tetragonal CuWTi (space group P4/nmm, tetragonal) by HSE06 → electronic density of states near the Fermi level (within about 0.2 eV) 0.397 states/eV per atom
cubic InCo2Ti (space group Fm-3m, cubic), in the unit cell of HfCo2In by PBEsol → electronic density of states near the Fermi level (within about 0.2 eV) 0.470 states/eV per atom, mean carrier speed at the Fermi energy 3.423 10⁵ m/s, near-E_F spin polarization 68.37 %, max. atomic spin moment m_s 0.712 μB
trigonal Al2Co2Si (space group P-3m1, trigonal), -2% [0001] uniaxial strain by PBEsol → electronic density of states near the Fermi level (within about 0.2 eV) 0.610 states/eV per atom, strain energy E_s 4.683 meV atom⁻¹, uniaxial stress (tension positive) -6.007 GPa
Ga2NAs (space group P3m1), -1% biaxial strain in the (0001) plane by PBEsol → electronic density of states near the Fermi level (within about 0.2 eV) 0.141 states/eV per atom, ħω_p (directional average) 2.792 eV, ab-plane unscreened plasma frequency 3.086 eV, c-axis Drude plasma frequency 2.084 eV, mean ρ_0 × λ over crystal directions 38.87 10⁻¹⁶ Ω m², basal-plane resistivity scaling figure of merit (ρ_0λ) 31.42 10⁻¹⁶ Ω m²
SrMg3Cd2 (space group P6/mmm) by HSE12 → electronic density of states near the Fermi level (within about 0.2 eV) 0.392 states/eV per atom
orthorhombic indium(I) sulfide (space group Cmcm, orthorhombic), under biaxial strain of -4.5% in the (001) plane, other dimensions fixed by optB86b-vdW → electronic density of states near the Fermi level (within about 0.2 eV) 0.232 states/eV per atom
tetragonal RhFe2Mn (space group I4/mmm, tetragonal) by r2SCAN (remark: doubtful: it relaxed to a cell whose proportions differ from the given one's by over 8%) → electronic density of states near the Fermi level (within about 0.2 eV) 0.816 states/eV per atom, mean carrier speed at the Fermi energy 3.983 10⁵ m/s, near-E_F spin polarization -49.42 %, c11 115.6 GPa, c12 227.1 GPa, c13 131.6 GPa
TaWSe3Te (space group P3m1), +3% biaxial strain in the (0001) plane, other dimensions held by rev-vdW-DF2 → electronic density of states near the Fermi level (within about 0.2 eV) 0.502 states/eV per atom
tetragonal GaCoMn2 (space group P4mm, tetragonal) by SCAN → electronic density of states near the Fermi level (within about 0.2 eV) 0.539 states/eV per atom, mean carrier speed at the Fermi energy 3.345 10⁵ m/s, near-E_F spin polarization -13.82 %, max. atomic spin moment m_s 3.258 μB
LaFeGe3 (space group I4mm), -2.25% biaxial strain in the (001) plane by HSE06 → electronic density of states near the Fermi level (within about 0.2 eV) 0.310 states/eV per atom, strain energy E_s 12.60 meV atom⁻¹, ⟨σ_∥⟩ (tension positive) -5.083 GPa
tetragonal Au2ScSi2 (space group I4/mmm, tetragonal) by optPBE-vdW → electronic density of states near the Fermi level (within about 0.2 eV) 0.295 states/eV per atom
tetragonal AlCu2Pt (space group P4/mmm, tetragonal) by r2SCAN+rVV10 → electronic density of states near the Fermi level (within about 0.2 eV) 0.369 states/eV per atom, mean carrier speed at the Fermi energy 6.872 10⁵ m/s
V4C (space group I41/amd) by SOGGA → electronic density of states near the Fermi level (within about 0.2 eV) 0.666 states/eV per atom
orthorhombic InTi2 (space group Cmcm, orthorhombic), ε_biax = -1.5% in the (001) plane by HSEsol → electronic density of states near the Fermi level (within about 0.2 eV) 0.470 states/eV per atom, strain energy E_s 7.728 meV atom⁻¹, ⟨σ_∥⟩ (tension positive) -4.837 GPa
TaHf2W3 (space group P4/mmm), on the lattice of TaNb2W3 by PBEsol → electronic density of states near the Fermi level (within about 0.2 eV) 1.188 states/eV per atom
BaZnSi (space group P63/mmc) by MS-PBEl → electronic density of states near the Fermi level (within about 0.2 eV) 0.238 states/eV per atom
orthorhombic chromium monoboride (space group Pnma, orthorhombic) by HSE06 → electronic density of states near the Fermi level (within about 0.2 eV) 0.459 states/eV per atom
tetragonal PtRu (space group P4/mmm, tetragonal) by r2SCAN+SOC → electronic density of states near the Fermi level (within about 0.2 eV) 1.356 states/eV per atom
orthorhombic CuRuY (space group Imma, orthorhombic), ε_biax = +2% in the (001) plane by r2SCAN+SOC → electronic density of states near the Fermi level (within about 0.2 eV) 0.657 states/eV per atom, strain energy E_s 7.447 meV atom⁻¹, ⟨σ_∥⟩ (tension positive) 3.306 GPa
Pd3Al (space group Pm-3m), on the lattice of Pd3In by SCAN → electronic density of states near the Fermi level (within about 0.2 eV) 0.834 states/eV per atom, mean carrier speed at the Fermi energy 3.386 10⁵ m/s
tetragonal Ag2SrP2 (space group I4/mmm, tetragonal) by HISS → electronic density of states near the Fermi level (within about 0.2 eV) 0.126 states/eV per atom
hexagonal Ta6GeSi2 (space group P-62m, hexagonal) by TM → electronic density of states near the Fermi level (within about 0.2 eV) 0.866 states/eV per atom
tetragonal Hf3ZrN4 (space group I4/mmm, tetragonal), in the unit cell of ZrTi3N4 by HSEsol → electronic density of states near the Fermi level (within about 0.2 eV) 0.228 states/eV per atom
tetragonal Ga2AuLa3 (space group P4/mmm, tetragonal), under biaxial strain of -2.25% in the (001) plane, other dimensions fixed by WC → electronic density of states near the Fermi level (within about 0.2 eV) 0.981 states/eV per atom
trigonal Ga2YLaSi2 (space group P-3m1, trigonal) by BLYP → electronic density of states near the Fermi level (within about 0.2 eV) 0.236 states/eV per atom
tetragonal SnZr2 (space group I4/mmm, tetragonal) by r2SCAN+rVV10 → electronic density of states near the Fermi level (within about 0.2 eV) 0.531 states/eV per atom, mean carrier speed at the Fermi energy 2.980 10⁵ m/s
cubic Co4IrSc (space group F-43m, cubic) by r2SCAN+rVV10 → electronic density of states near the Fermi level (within about 0.2 eV) 0.786 states/eV per atom, near-E_F spin polarization -61.81 %, max. atomic spin moment m_s 1.908 μB
hexagonal AgYAs (space group P6_3/mmc, hexagonal), in the unit cell of YPdAs by TM → electronic density of states near the Fermi level (within about 0.2 eV) 0.544 states/eV per atom
cubic GaTi3 (space group Pm-3n, cubic) by mBEEF → electronic density of states near the Fermi level (within about 0.2 eV) 1.159 states/eV per atom
monoclinic WNbGe2Si2 (space group C2/m, monoclinic) by r2SCAN+D3(BJ)+SOC → electronic density of states near the Fermi level (within about 0.2 eV) 0.260 states/eV per atom
orthorhombic Pt2MoW (space group Pmm2, orthorhombic) by r2SCAN → electronic density of states near the Fermi level (within about 0.2 eV) 0.632 states/eV per atom, mean carrier speed at the Fermi energy 4.054 10⁵ m/s, ħω_p (directional average) 5.091 eV, mean ρ_0 × λ over crystal directions 10.68 10⁻¹⁶ Ω m²
Zr2Ru (space group P-3m1) by r2SCAN → electronic density of states near the Fermi level (within about 0.2 eV) 1.136 states/eV per atom